Computed values

Compound	Method	Remark	κ$_{L}$(300 K) [W/(m K)]
non-crystalline FeGe (atomic ratio Fe:Ge = 60:40)	r2SCAN meta-GGA	a learned potential made the glass; some cells are partly ordered; this method failed its lab check	0.78
a-Co–Fe–Sc–B (45 at.% Co, 18 at.% Fe, 15 at.% Sc and 22 at.% B)	r2SCAN meta-GGA	a learned potential made the glass; this method failed its lab check	0.80
a-Co–Zr–B (63 at.% Co, 15 at.% Zr and 22 at.% B)	r2SCAN meta-GGA	a learned potential made the glass; this method failed its lab check	0.78
amorphous Fe44Co27Ta17Nb12	r2SCAN meta-GGA	a learned potential made the glass; this method failed its lab check	0.63